Simulation summary

Task: estimate the r²SCAN+rVV10 result for Na₂PtS₂ (Cmc2₁).
Answer: r2SCAN full-QHA average linear CTE at room temperature 23.2 ppm/K, fraction of the positive contribution to thermal expansion canceled by modes with negative Grüneisen parameters at room temperature (r2SCAN) 0.00 %, r²SCAN coefficient of thermal expansion along the direction of lowest expansion at room temperature 5.8 ppm/K and maximum directional CTE α_max (r2SCAN, 300 K) 29.4 ppm/K

In the lab, In2S5Zn2 (R3m) shows a band gap of 2.65 eV (IIIa, 77 K, direct, E perpendicular to c, reflection).
Q: What does HSE give for In₂S₅Zn₂ (R3m)?
A: The calculated minimum vertical gap between the valence and conduction bands is 0.81 eV.

Q: What does r²SCAN give for Heusler GeLiNi₂(110) (Fm3̄m) (without spin polarization)?
A: The work function φ is 4.05 eV.

Q: What does r²SCAN give for Al₂O₆Se(101) (Pnnm)?
A: The VBM depth below vacuum is 7.93 eV.

Task: estimate the r²SCAN result for Nb₃Ni (Pm3̄n).
Answer: incompressibility 192 GPa

Task: estimate the Boltzmann equation in r²SCAN result for Ba₄P₄Si (P4̄3n).
Answer: relative coherence contribution to the lattice thermal conductivity at 600 K (BTE, r2SCAN) 23.20 %, ratio of κ_L in the most conductive direction to that in the least conductive at 600 K (Boltzmann transport, r²SCAN) 1.00, smallest principal value of the lattice thermal conductivity tensor at 600 K from the Boltzmann transport equation with r²SCAN 1.19 W/(m·K), r2SCAN BTE mode-averaged phonon linewidth normalized by frequency at 600 K 5.99 % and mean phonon thermal conductivity at 600 K calculated with the r2SCAN functional 1.19 W/(m·K)

Task: estimate the r²SCAN result for BNNb₂(010) (Cmcm).
Answer: surface energy 1.69 J/m²

Q: What does r²SCAN+U give for elpasolite CrF₆K₂Na(111)?
A: The surface energy is 0.55 J/m².

Task: estimate the phonons at Γ and the response to a field (r²SCAN) result for beta-calcium nitride.
Answer: static permittivity entered in the AMSET transport calculation 15.5 and polar phonon effective energy ħω_eff 61 meV

Task: estimate the r²SCAN result for the (11-22) surface of ThPtSi (P-6m2).
Answer: surface energy 1.42 J/m²

Q: What does HSE give for BiO₅RbSr₂ (Immm)?
A: The calculated minimum vertical gap between the valence and conduction bands is 2.95 eV.

Task: estimate the HSE result for GaO₃Ti (P3̄).
Answer: calculated minimum vertical gap between the valence and conduction bands 3.55 eV